Calculated properties

compound  case  theory  remark  result
Hf(OH)3I + H2O → Hf(OH)4 + HI (gas-phase protonolysis)  -  CCSD(T)//ωB97X-D3(BJ)  the same calculation in ωB97M-V missed its lab check on activation energies; the saddle lies below the separated products; its basis overbinds saddles with such heavy atoms, so the barrier is probably too low  activation enthalpy at 298 K (from separated reactants, singlet path) 21.1 kJ/mol
the gas-phase protolysis MoH2Cp2 + HN(CH3)2 → MoH(N(CH3)2)Cp2 + H2  -  ωB97M-V//ωB97X-D3(BJ)  this method missed its lab check on activation energies  activation enthalpy at 298 K (from separated reactants, singlet path) 271.8 kJ/mol
Si(CH3)4 + CH3 → Si(CH2)(CH3)3 + CH4 (abstraction, gas phase)  -  ωB97M-V//ωB97X-D3(BJ)  this method missed its lab check on activation energies  activation enthalpy at 298 K (from separated reactants, doublet path) 51.4 kJ/mol
SiBr4 + GeH3 → SiBr3 + GeH3Br (abstraction, gas phase)  -  PBE0-D3(BJ)//ωB97X-D3(BJ)  the same calculation in ωB97M-V missed its lab check on activation energies  activation enthalpy at 298 K (from separated reactants, doublet path) 22.1 kJ/mol
gas-phase ligand-exchange reaction (η5-C5H5)Ni(C3H5) + BCl3 → (η5-C5H5)NiCl + BCl2CH2CHCH2  -  ωB97M-V//ωB97X-D3(BJ)  not checked against measurements  activation enthalpy at 298 K (from separated reactants, triplet path) 68.9 kJ/mol
MoHCl3 + H2 → MoH2Cl2 + HCl (gas-phase protonolysis)  -  PBE0-D3(BJ)//ωB97X-D3(BJ)  the same calculation in ωB97M-V missed its lab check on activation energies; the saddle lies below the separated products  activation enthalpy at 298 K (from separated reactants, triplet path) 115.7 kJ/mol
the gas-phase silylation RhCl3 + SiHCl3 → Rh(SiCl3)Cl2 + HCl  -  r²SCAN-D4//ωB97X-D3(BJ)  not checked against measurements; the saddle lies below the separated products; a ground state's spin is unsure  activation enthalpy at 298 K (from separated reactants, singlet path) -78.5 kJ/mol
gas-phase formation of SnHCl3 and GeH3Cl from SnCl4 and GeH4 via ligand exchange  -  PBE0-D3(BJ)//ωB97X-D3(BJ)  not checked against measurements  activation enthalpy at 298 K (from separated reactants, singlet path) 130.7 kJ/mol
vapor-phase protolysis WOCl4 + HN(CH3)2 -> WO(N(CH3)2)Cl3 + HCl  -  ωB97M-V//ωB97X-D3(BJ)  this method missed its lab check on activation energies  activation enthalpy at 298 K (from separated reactants, singlet path) 24.1 kJ/mol
gas-phase ligand exchange Ti(N(CH3)2)2Cl2 + Si2H6 → TiH(N(CH3)2)Cl2 + CH3N(CH3)SiH2SiH3  -  PBE0-D3(BJ)//ωB97X-D3(BJ)  not checked against measurements; the saddle lies below the separated products  activation enthalpy at 298 K (from separated reactants, singlet path) 40.7 kJ/mol
the gas-phase protolysis Ni(CH2CHCH2)2 + PH3 → Ni(CH2CHCH2)(PH2) + CH3CHCH2  -  CCSD(T)//ωB97X-D3(BJ)  the same calculation in ωB97M-V missed its lab check on activation energies; the saddle lies below the separated products; a large T1 diagnostic; its basis overbinds saddles with such heavy atoms, so the barrier is probably too low  activation enthalpy at 298 K (from separated reactants, singlet path) 77.9 kJ/mol
the gas-phase oxidative addition Rh(EtCp)(CO) + H2O → RhH(EtCp)(OH)(CO)  -  PW6B95-D3(BJ)//ωB97X-D3(BJ)  the same calculation in ωB97M-V missed its lab check on activation energies  activation enthalpy at 298 K (from separated reactants, singlet path) 19.5 kJ/mol
SnCl2 + SiCl3 → SnCl + SiCl4 (abstraction, gas phase)  -  PW6B95-D3(BJ)//ωB97X-D3(BJ)  the same calculation in ωB97M-V missed its lab check on activation energies  activation enthalpy at 298 K (from separated reactants, doublet path) -34.3 kJ/mol
gas-phase reaction Bi(iPr)3 → BiH(iPr)2 + propene  -  PBE0-D3(BJ)//ωB97M-V  not checked against measurements  activation enthalpy at 298 K (one step) 210.0 kJ/mol
the gas-phase protolysis Ta(CH3O)3F2 + CH3OH → Ta(CH3O)4F + HF  -  ωB97M-V//ωB97X-D3(BJ)  this method missed its lab check on activation energies; the saddle lies below the separated products; a lower saddle may exist  activation enthalpy at 298 K (from separated reactants, singlet path) 4.0 kJ/mol
gas-phase abstraction MoH2(EtCp)2 + CH3 → MoH(EtCp)2 + CH4  -  PBE0-D3(BJ)//ωB97X-D3(BJ)  the same calculation in ωB97M-V missed its lab check on activation energies  activation enthalpy at 298 K (from separated reactants, doublet path) -2.6 kJ/mol
gas-phase protolysis MoO2(acac)2 + HCOOH → MoO2(HCOO)(acac) + Hacac  Hacac: acetylacetone (enol), acac: acetylacetonate  PBE0-D3(BJ)//ωB97X-D3(BJ)  the same calculation in ωB97M-V missed its lab check on activation energies; the saddle lies below the separated products  activation enthalpy at 298 K (from separated reactants, singlet path) -15.0 kJ/mol
gas-phase formation of RhHCl2 and GeH3Cl from RhCl3 and GeH4 via ligand exchange  -  CCSD(T)//ωB97X-D3(BJ)  not checked against measurements; a ground state's spin is unsure; its basis overbinds saddles with such heavy atoms, so the barrier is probably too low  activation enthalpy at 298 K (from separated reactants, triplet path) -48.9 kJ/mol
gas-phase silylation MoO2(acac)2 + SiHCl3 → MoO2(SiCl3)(acac) + Hacac  Hacac: acetylacetone (enol), acac: acetylacetonate  PBE0-D3(BJ)//ωB97X-D3(BJ)  not checked against measurements; a far lower saddle may exist  activation enthalpy at 298 K (from separated reactants, singlet path) 177.5 kJ/mol
the gas-phase protolysis MoF5 + H2O2 → Mo(OOH)F4 + HF  -  ωB97M-V//ωB97X-D3(BJ)  this method missed its lab check on activation energies  activation enthalpy at 298 K (from separated reactants, doublet path) -4.3 kJ/mol
SiI2(OCH3)2 + HI → SiI3OCH3 + CH3OH (gas-phase protonolysis)  -  PBE0-D3(BJ)//ωB97X-D3(BJ)  the same calculation in ωB97M-V missed its lab check on activation energies  activation enthalpy at 298 K (from separated reactants, singlet path) 73.2 kJ/mol
the gas-phase protolysis SiHCl3 + CH3SH → SiHCl2SCH3 + HCl  -  CCSD(T)//ωB97X-D3(BJ)  the same calculation in ωB97M-V missed its lab check on activation energies  activation enthalpy at 298 K (from separated reactants, singlet path) 121.3 kJ/mol
the gas-phase abstraction Ru(CH2CHCHCH2)(PhEt) + O → Ru(cyclo[C(CHCH3)CHCHCHCHCH])(CH2CHCHCH2) + OH  PhEt: ethylbenzene  r²SCAN-D4//ωB97X-D3(BJ) (ωB97X-V for some structures)  the same calculation in ωB97M-V missed its lab check on activation energies; the saddle lies below the separated products  activation enthalpy at 298 K (from separated reactants, triplet path) -185.6 kJ/mol
the gas-phase protolysis W(NH2)2F4 + NH3 → W(NH2)3F3 + HF  -  PW6B95-D3(BJ)//ωB97X-D3(BJ)  the same calculation in ωB97M-V missed its lab check on activation energies  activation enthalpy at 298 K (from separated reactants, singlet path) 71.2 kJ/mol